DFT results

crystal	symmetry	experiment	method	result
monoclinic TcVNaO5	C2/c	-	DFT (r2SCAN)	formation energy from the elements -2.18 eV per atom
β-MgCl2	-	MgCl2 (R-3m): band gap 9.2 eV	hybrid DFT (HSE06)	calculated E_g^dir 6.95 eV